Simulation summary

HISS gives cubic La<sub>4</sub>O in Pm-3m a density of states within about 0.2 eV of the Fermi energy of 1.006 states/eV per atom.
GGA-PBEsol predicts that cubic Ti<sub>3</sub>Sn in Pm-3m has a density of states within about 0.2 eV of the Fermi energy of 1.458 states/eV per atom and an average v<sub>F</sub> of 1.908 10⁵ m/s.
HSE12 gives monoclinic Cu<sub>3</sub>Sn<sub>4</sub> in C2/m (+1.12% shear strain between [100] and [010]) a density of states within about 0.2 eV of the Fermi energy of 0.296 states/eV per atom, a strain-induced change in total energy of 0.210 meV per atom and a σ<sub>shear</sub> of 0.309 GPa.
r2SCAN+SOC predicts that tetragonal YCoSi in P4/nmm has a density of states within about 0.2 eV of the Fermi energy of 0.574 states/eV per atom, a largest local spin magnetic moment μ<sub>spin</sub> of 0.158 Bohr magnetons and a largest magnitude of the atomic orbital moment μ<sub>L</sub> of 0.003 Bohr magnetons.